Q: What does r²SCAN give for Ni3Sc (211) in P-4m2, #115?
A: The surface energy is 2.10 J/m2.

Task: estimate the r²SCAN result for Sn8TlLi6Br24 (100) in P-1, #2 (remark: perhaps lowered by a distortion).
Answer: surface energy 0.07 J/m2

Q: What does LDA give for WSc4Lu2N8 (110) in C2/m, #12?
A: The surface energy is 1.29 J/m2.

Q: What does r²SCAN give for MoTe (11-20) in P63/m, #176?
A: The surface energy is 0.01 J/m2.

Q: What does r²SCAN give for the (10-12) surface of Cu2Th3S7 in P63?
A: The surface energy is 0.73 J/m2.

Task: estimate the r²SCAN result for β-SrCN2 (01-12).
Answer: surface energy 0.42 J/m2

Q: What does r²SCAN give for Ni2TaLaSi2 (0001) in P-3m1, #164 (no spin)?
A: The surface energy is 1.41 J/m2.

Q: What does r²SCAN give for the (100) surface of Pd5Au4Sn in P-4m2?
A: The surface energy is 1.36 J/m2.

Q: What does r²SCAN give for HfCuCsSe3 (001) in Cmcm, #63?
A: The surface energy is 0.38 J/m2.

Task: estimate the r²SCAN result for Ni3CoMg2 (10-10) in P63/mmc, #194.
Answer: surface energy 1.62 J/m2

Task: estimate the r²SCAN result for ordered GeTe0.5S0.5 (10-11) in P63mc, #186.
Answer: surface energy 0.21 J/m2

Task: estimate the r²SCAN result for W35C37 (11-20) in P-6m2, #187.
Answer: surface energy 3.73 J/m2

Task: estimate the r²SCAN result for InBa3As3 (100) in Pnma, #62.
Answer: surface energy 0.33 J/m2

Task: estimate the r²SCAN result for the (10-11) surface of Li3Ta8Ir8Al3Sn5 in R3m (remark: may be polar).
Answer: surface energy 1.98 J/m2

Q: What does r²SCAN give for 15R-SiC (01-15) (remark: may be polar)?
A: The surface energy is 3.50 J/m2.
In the lab, SiC (phase not stated) shows a mean surface energy of 2.8 J/m² (ceramic).

Task: estimate the r²SCAN result for Os3Ce2Si (0001) in R-3m, #166 (another cut).
Answer: surface energy 1.61 J/m2

Q: What does r²SCAN+rVV10 give for CdHgAgTe3 (100) in C2/m, #12 (remark: perhaps lowered by a distortion)?
A: The surface energy is 0.32 J/m2.

Q: What does r²SCAN give for the (100) surface of Ba7Nb2O12 in P2/c?
A: The surface energy is 0.60 J/m2.

Q: What does r²SCAN+rVV10 give for the (01-12) surface of RaPb2TeSe2 in P-3m1?
A: The surface energy is 0.48 J/m2.

Q: What does r²SCAN give for Os2ReW2ZrSc2 (10-11) in R-3m, #166?
A: The surface energy is 2.53 J/m2.

Task: estimate the r²SCAN result for the (112) surface of GeSiS4 in I-4.
Answer: surface energy 0.62 J/m2

Q: What does r²SCAN give for the (01-1) surface of KZn8GaAl10S24 in P1?
A: The surface energy is 0.57 J/m2.

Q: What does r²SCAN give for CsAlO4Te (010) in Cmc21, #36?
A: The surface energy is 0.19 J/m2.

Q: What does r²SCAN give for V2CuO6 (131) in P21/c, #14 (remark: perhaps lowered by a distortion)?
A: The surface energy is 0.65 J/m2.